triclinic LuTeF<sub>7</sub> in P-1 | r²SCAN+D4 | magnetic moment 0.00 μB per atom